Computed values

formula & symmetry & case & method & theoretical band gap [eV] \\
\hline
Al$_{2}$NP(11$\bar{2}$0) slab & R3m, #160 & 5.2 Å thick film & vdW-DF & 0.94 \\